First-principles data

[HSE06 ΔSCF on r2SCAN+rVV10 geometries] bare amorphous InGaZnO4, surface Zn atom (bonded to 3 O, and to C and Zn of the adsorbate; 1.5 Å below the adsorbate-free surface's top heavy atom) beside intact adsorbed ZnMe2, coverage 0.86 per nm² (remark: its lab check passed, but had no case like this; one small patch, and a learned potential made the glass; at best metastable, as a reacted form is lower): Zn 2p3/2 core-level shift with respect to the substrate line = 0.31 eV